Computed values

1. interstitial H in amorphous In-Ga oxide (In:Ga = 1:1), charge -1, with H bonded to In at 1.71 Å, In at 1.98 Å, and 2.24 Å from the nearest O: DFT (r2SCAN) (remark: a learned potential made the glass; this method's wavenumbers just missed their lab check) top harmonic frequency among the H vibrations 1898 cm-1, Bader atomic charge of H -0.36 e
2. zinc-blende InP in F-43m, V on In's site, neutral, 2 unpaired electrons: r2SCAN + T-matrix and Boltzmann transport (remark: this method missed its lab check; leaves out scattering by the defect's spin or reorientation) threshold defect concentration (10% decrease in lattice thermal conductivity κ_lat, 300 K) 8.6e+18 cm^-3, threshold defect concentration (50% decrease in lattice thermal conductivity κ_lat, 300 K) 1.2e+20 cm^-3